DFT (r2SCAN) gives a Zn atom (bonded to 5 O at 1.97 to 2.42 Å) in a-InGaZnO4 (cooling rate 3 K/ps) (pristine structure from quench run 3) (remark: such values missed their lab check; a learned potential made the glass) a ⁶⁷Zn quadrupolar coupling constant C_Q of 20.8 MHz and an asymmetry parameter η of the electric field gradient tensor of 0.85.